First-principles data

TiSc2Ge in Cmcm
functional: r²SCAN
magnetic moment: 0.90 μB per atom

Ni3PdTi2HfP4 in Pm, -1% (001) biaxial strain
functional: MGGAC
density of states within about 0.4 eV of the Fermi level: 0.319 states/eV per atom

Li2MnSiSe4 in I-42m, +0.75% biaxial strain in the (001) plane
functional: r²SCAN
remark: doubtful
hole mass (harmonic mean over directions): 1.493 m_e

Zn6STe5 in P3m1
functional: HSE
computed band gap: 1.44 eV

Zn4Sn4Te3Se5 in Cmm2, ordering with Cmm2 symmetry, 58% of pairs unlike
functional: rev-vdW-DF2
volume: 28.4 Å³ per atom

IrAl3Mo12 in Fm-3, using the Mo12Co3Ir cell parameters
functional: r²SCAN
mean distance to the nearest neighbour: 2.508 Å
mean distance from the Al site to its 12 nearest neighbours: 2.739 Å

ScRbTe2 in R-3m
functional: r²SCAN
elastic constant C13: 19.75 GPa
elastic constant C33: 58.37 GPa
elastic constant C44: 21.69 GPa
Poisson's ratio (Hill average): 0.247
longitudinal speed of sound in a polycrystal: 3.565 km/s
transverse speed of sound in a polycrystal: 2.066 km/s

Mg2SnS4 in I-42m
functional: HSE
computed smallest direct gap: 3.678 eV
measured: Mg2SnS4 (orthorhombic, Pnma): band gap = 2.05 eV (approximate)

MoHf4N4 in I4/m
functional: PET-MAD-S 1.6 (machine-learned potential)
bulk modulus: 233 GPa

CH4N2Se in P21212, under 3 GPa
functional: HSE06+D3
lattice constant a: 3.749 Å
lattice constant b: 7.710 Å
lattice constant c: 5.547 Å
density: 2.549 g/cm³
mean distance to the nearest neighbour: 1.157 Å
shortest distance from H to its first shell of neighbours: 1.014 Å

ZnNi3La2Sb4 in P-4m2, +0.5% [110] uniaxial strain
functional: AM05
remark: doubtful: the average over energy may be far from the value at the Fermi level itself, and can even change the other way
density of states within about 0.2 eV of the Fermi level: 0.403 states/eV per atom

GaTlLi2Se2Te2 in P1
functional: GGA-PBEsol
density: 5.216 g/cm³
mean distance to the nearest neighbour: 2.529 Å
lattice constant a: 7.348 Å
lattice constant b: 7.404 Å
lattice constant c: 8.723 Å
mean distance from the Tl site to its 4 nearest neighbours: 2.786 Å